Calculations on tetragonal Zr2MoAu in P4/mmm (applied [100]–[001] shear of +0.75%) with PBEsol yield a calculated energy gap of 0.00 eV.